Simulation summary

With HSE06+D3(BJ), we obtain for Ti3S3Se2Te (R3) a N(E) within ~0.2 eV of E_F of 0.138 states/eV per atom.

With optPBE-vdW, we obtain for CaPtFeSi2 (I-4m2) a N(E) within ~0.2 eV of E_F of 0.434 states/eV per atom.

Calculations on tetragonal Pd2PtTi (#123) (same cell size and shape as HfPtPd2) with r2SCAN+rVV10 (remark: doubtful: the average over energy may be far from the value at the Fermi level itself, and can even change the other way) yield a N(E) within ~0.2 eV of E_F of 0.420 states/eV per atom and an avg. Fermi velocity v_F of 2.396 10⁵ m/s.

With WC, we obtain for trigonal V3TiC2P2 (#156) a N(E) within ~0.2 eV of E_F of 0.360 states/eV per atom.

With DFT-HSE06, we obtain for BaLiCuSi (R3m) (on the lattice of BaPdCuSi) a N(E) within ~0.2 eV of E_F of 0.292 states/eV per atom and an avg. Fermi velocity v_F of 5.500 10⁵ m/s.

Calculations on NbRh2Zn (I4/mmm) with r2SCAN+D3(BJ)+SOC yield a N(E) within ~0.2 eV of E_F of 0.347 states/eV per atom and an avg. Fermi velocity v_F of 5.950 10⁵ m/s.

Calculations on tetragonal Al3Rh2Mn (#123) (+1% isotropic strain within the (110) plane) with DFT (LDA) yield a N(E) within ~0.2 eV of E_F of 0.360 states/eV per atom, a spin polarisation near the Fermi level of -7.81 % and a maximum local spin moment of 2.163 μB.

Calculations on tetragonal FeNb5 (#123) with DFT-r2SCAN yield a N(E) within ~0.2 eV of E_F of 1.014 states/eV per atom, a spin polarisation near the Fermi level of 9.57 % and a maximum local spin moment of 2.100 μB.

With DFT-HSE06, we obtain for tetragonal InMg2Y3 (#123) a N(E) within ~0.2 eV of E_F of 0.674 states/eV per atom.

Calculations on tetragonal InRh2Fe (#123) (-3% axial strain in the [100] direction) with r2SCAN+rVV10 yield a N(E) within ~0.2 eV of E_F of 0.438 states/eV per atom, an avg. Fermi velocity v_F of 4.260 10⁵ m/s, a spin polarisation near the Fermi level of -29.40 %, a maximum local spin moment of 3.461 μB and a uniaxial stress (tension positive) of -3.409 GPa.

With DFT-PBEsol, we obtain for B2 MnNi (+4.5% axial strain in the [111] direction) a N(E) within ~0.2 eV of E_F of 0.784 states/eV per atom, an avg. Fermi velocity v_F of 3.236 10⁵ m/s, a spin polarisation near the Fermi level of -63.60 %, a maximum local spin moment of 3.454 μB, an E(ε) − E(0) of 18.73 meV/atom and a uniaxial stress (tension positive) of 10.74 GPa.

With BEEF-vdW, we obtain for tetragonal In2CoSc3 (#123) (-1.2% isotropic strain within the (110) plane) (remark: doubtful) a N(E) within ~0.2 eV of E_F of 0.469 states/eV per atom.